Simulation summary

Within RPBE//rev-vdW-DF2, Al(MeC(NMe)2)I2 adsorbed on Al-terminated NiAl(100) (Me-amd: N,N'-dimethylacetamidinate) (remark: the same calculation in rev-vdW-DF2 missed its lab check on binding energies; a bond is so stretched that an adsorbate may be little more than its pieces) is found to have a harmonic free energy of adsorption at 10 Pa (200 °C) of 0.26 eV, a harmonic free energy of adsorption at 10 Pa (300 °C) of 0.62 eV and a harmonic free energy of adsorption at 10 Pa (400 °C) of 0.96 eV. Within rev-vdW-DF2, Al(iPr-amd)I2 adsorbed on Al/Cu-terminated η2-CuAl(001) (axes b < c < a) (iPr-amd: N,N'-diisopropylacetamidinate) (remark: this method missed its lab check on binding energies; some starts fell apart, so it may be short-lived) is found to have a harmonic free energy of adsorption at 10 Pa (200 °C) of -0.39 eV, a harmonic free energy of adsorption at 10 Pa (300 °C) of -0.06 eV and a harmonic free energy of adsorption at 10 Pa (400 °C) of 0.26 eV. CO adsorbed on θ-CuAl2(101) (Al/Cu-terminated) was studied in optB88-vdW//rev-vdW-DF2 (remark: the same calculation in rev-vdW-DF2 missed its lab check on binding energies), where its harmonic free energy of adsorption at 10 Pa (200 °C) equals 0.51 eV, its harmonic free energy of adsorption at 10 Pa (300 °C) equals 0.76 eV and its harmonic free energy of adsorption at 10 Pa (400 °C) equals 1.00 eV.